DFT results

Formula	Symmetry	Case	Functional	Remark	Computed bandgap [eV]
Ge$_3$Si$_4$C$_3$	R3m	uniaxial strain ∥ [11-20]: +3%	DFT (PBEsol)	-	0.00
MnFe4Pt3	Pmm2	on the lattice of MnFe4Ni3	DFT (PBEsol)	doubtful	0.00